Simulation summary

Compound; Space group; System; Functional; Mean nearest-neighbor separation [Å]; ⟨dNN⟩ (Zr site, 6-fold coordination) [Å]
ZrCaO₃; Pm-3m; on the lattice of CaGeO3; DFT-HSE06; 2.020; 1.865